Calculated properties

Fe2ZnGa in P4/mmm, neutral Fe vacancy, 32-atom cell, from the pure elements by MACE-MPA-0 (machine-learned potential) → defect formation energy 0.7 eV
Ge4Bi3InTe10 in Pm, neutral Ge_Te (site 10 of 10), 36-atom cell, from the pure elements by r²SCAN (remark: doubtful: it includes the strain energy of another functional's geometry) → defect formation energy 1.4 eV